1. monoclinic hafnia (P2₁/c, #14), Br_O center, O sublattice position coordinated by 3 Hf atoms, mean separation 2.08 Å, total spin magnetization 1 μB (charge state +2), 0 μB (charge state +1): DD-r2SCAN (remark: it has rearranged away from the named sites; one charge is never the lowest (negative U)) mass-weighted atomic displacement between the relaxed +2 and +1 charge states 4.29 amu^½ Å, max. atomic displacement, +2/+1 0.31 Å